First-principles data

| Formula | Space group | Case | Method | Remark | Result |
|---|---|---|---|---|---|
| orthorhombic In₃CdO₅F | I2₁2₁2₁ | - | r2SCAN+rVV10 | - | density 6.91 g/cm³; energy above competing phases 41 meV/atom; cohesive energy 4.34 eV/atom |
| tetragonal CuCs₂AsSe₄ (100) surface | I4̄ | - | DFT (r2SCAN) | - | ionization potential 4.8 eV |
| orthorhombic Zn₂MgS₃ | Cmc2₁ | - | DFT (r2SCAN) | - | formation energy -1.2 eV per atom |
| Zn2Ga2S5 | P1 | - | DFT (r2SCAN) | - | formation energy -0.9 eV per atom |
| monoclinic SnNb₄Zr₂Sc₄C₈ | P2/m | - | DFT (r2SCAN) | - | density 5.75 g/cm³; energy above competing phases 72 meV/atom; cohesive energy 6.92 eV/atom; states at Fermi level 0.48 per eV per atom |
| BiInF8 | C2/m | - | HSE06+D3 | - | volume 18 Å³ per atom |
| GaHf7Ge15AsO48 | P1 | - | hybrid DFT (HSE06) | - | calculated band gap 4.4 eV |
| orthorhombic AlZnAgTe₃ | C222₁ | - | r2SCAN+rVV10 | - | density 5.46 g/cm³; energy above competing phases 8 meV/atom; cohesive energy 3.10 eV/atom |
| tetragonal TiMnSr₂O₆ | P4/mmm | - | harmonic phonons (r2SCAN, with PBEsol+U's Born charges) | - | lowest optical phonon at Γ (negative if imaginary) by r2SCAN 111 cm⁻¹; highest phonon at Γ without the LO shift by r2SCAN 788 cm⁻¹; lowest phonon among the waves that double the cell (negative if imaginary) by r2SCAN 59 cm⁻¹; most imaginary phonon (negative, or 0 if there is none) by r2SCAN 0 cm⁻¹; top of the phonon spectrum by r2SCAN 837 cm⁻¹; mean phonon frequency by r2SCAN 332 cm⁻¹ |
| monoclinic Na₂H₄TeO₆ | C2/m | scheme: MBD-FI, parts: layers | HSE06+MBD-FI (on r2SCAN+rVV10's structures) | unreliable with an alkali metal | exfoliation energy in HSE06+MBD-FI 53.8 meV/Å² |
| rhombohedral InSb | R3̄m | - | RPBE | on (11−20) | potential of zero charge in RPBE -0.60 V; double layer's capacitance in RPBE 12.8 μF/cm² |
| monoclinic ZrO | C2/m | - | DFT (r2SCAN) | - | mean surface energy of the equilibrium shape 1.39 J/m²; share of the equilibrium shape on its main form of face 21 %; flatness of the equilibrium shape 1.03; elongation of the equilibrium shape 1.02; sphericity of the equilibrium shape 0.90; formation energy of a 5 nm particle -2.540 eV per atom |